Calculated properties

orthorhombic Al₅PAs₃Sb in Imm2, No. 44, (010) surface plane, thickness t = 4.1 Å; PBEsol (remark: doubtful: it includes the strain energy of another functional's geometry); specific surface energy 0.64 J/m^2
FeMoSi2 in P21; PBEsol; ΔHf -0.44 eV/atom
tetragonal LaB₂C₂ in P4/mbm, No. 127; PBEsol; c33 225.1 GPa; c44 94.57 GPa; νH 0.215; polycrystalline P-wave velocity 7.873 km/s; transverse wave speed cT in a polycrystalline solid 4.743 km/s; Debye characteristic temperature from elastic data 695.2 K
wurtzite MgTe in P6₃mc, No. 186, (10-10) surface plane, thickness t = 16.0 Å; r²SCAN+D4 (remark: doubtful: it includes the strain energy of another functional's geometry); specific surface energy 0.41 J/m^2
trigonal BeZnO₂ in P3m1, No. 156, (11-20) surface plane, thickness t = 7.4 Å; rSCAN; conduction band minimum below the vacuum level 3.39 eV
trigonal BAlN₂ in P3m1, No. 156, (11-20) surface plane, thickness t = 4.3 Å; PBEsol; conduction band minimum below the vacuum level 3.14 eV
MnP-type PtGe in Pnma, No. 62, (001) surface plane, thickness t = 12.3 Å; PBE; work function Φ 4.57 eV
orthorhombic BaSrF₂I₂ in Imma, No. 74; PBE; ΔHf -2.93 eV/atom
monoclinic Ti₂WSi₆ in C2/m, No. 12, (001) surface plane, thickness t = 9.1 Å; PET-MAD-S 1.6 (machine-learned potential); specific surface energy 1.88 J/m^2
tetragonal YRu₂Si₂ in I4/mmm, No. 139; PBEsol; average DOS within approximately ±0.4 eV of the Fermi level 0.519 states/eV per atom
B27 TiSi, (001) surface plane, thickness t = 10.0 Å; PET-OMat-S (machine-learned potential); specific surface energy 2.31 J/m^2
hexagonal TaW₂Mo₂N₅ in P-6m2, No. 187, neutral point defect V_Ta, 40 atoms per supercell; r2SCAN; average DOS within approximately ±0.4 eV of the Fermi level 0.452 states/eV per atom
FePd in R-3m, (11-20) surface, 4.0 Å film; SevenNet-l3i5 (machine-learned potential); specific surface energy 1.76 J/m^2
monoclinic ordered Sn₀.₆Ge₀.₄ in Cm, No. 8, neutral point defect V_Ge (site 2 of 4), 30 atoms per supercell; PBEsol; avg. 1NN radial relaxation around the defect (+ outward, − inward) -0.459 Å; largest displacement of a host atom 0.744 Å
2H-PbI₂, 2D sheet, 2L; LDA; conduction band minimum below the vacuum level 3.95 eV
Si2CO6 in C2; LDA; ΔHf -2.51 eV/atom